DFT results

Formula	Space group	Case	Functional	Remark	Surface energy per unit area [J/m²]
tetragonal Hf5NbFe4(101) slab	P4/mmm, no. 123	12.2 Å film	N12	doubtful: it includes the strain energy of another functional's geometry	2.84
rhombohedral TiCoSi4(11-20) slab	R-3m, no. 166	9.0 Å film	HSEsol	doubtful: it includes the strain energy of another functional's geometry	2.07
orthorhombic CoNiSi(110) slab	Pnma, no. 62	4.4 Å film	PET-OMat-S (machine-learned potential)	-	2.04
trigonal RhNi2Te6(10-10) slab	P-31m, no. 162	11.6 Å film	vdW-DF3-opt1	doubtful: it includes the strain energy of another functional's geometry	0.83
Fe2Pd5	C2/c	(001) surface, 7.0 Å film	r2SCAN	doubtful: it includes the strain energy of another functional's geometry	1.80
Cs2Rb2HgBi2	R-3m	(11-20) surface, 15.9 Å film	r²SCAN+D3(BJ)-ATM	-	0.25
monoclinic RuSnSe(001) slab	P21/c, no. 14	8.8 Å film	PET-OMAD-S (machine-learned potential)	-	0.88
tetragonal In2GaAsSb2(100) slab	I-4m2, no. 119	6.6 Å film	mBEEF	doubtful: it includes the strain energy of another functional's geometry	0.51
rhombohedral YAgAl4Ge2(10-10) slab	R-3m, no. 166	3.6 Å film	LDA	doubtful: it includes the strain energy of another functional's geometry	1.37
hexagonal ScCu3Ga2(10-10) slab	P63/mmc, no. 194	10.7 Å film	HSE06	doubtful: it includes the strain energy of another functional's geometry	1.47
cryolite-type sodium hexafluoroscandate(001) slab	-	16.2 Å film	LDA	doubtful: it includes the strain energy of another functional's geometry	0.51
Sc3Te4	C2/m	(001) surface, 12.6 Å film	r2SCAN	-	0.97
orthorhombic BeHg2Te3(100) slab	Cmc21, no. 36	19.6 Å film	GAM	doubtful: it includes the strain energy of another functional's geometry	0.07
orthorhombic Cs2PdTe2(010) slab	Immm, no. 71	8.2 Å film	HSE06	-	0.28
tetragonal V5RhPt4(110) slab	P4/mmm, no. 123	7.6 Å film	optB88-vdW	doubtful: it includes the strain energy of another functional's geometry	2.83
monoclinic Y2PdGe(010) slab	P21/m, no. 11	12.8 Å film	optB88-vdW	doubtful: it includes the strain energy of another functional's geometry	1.37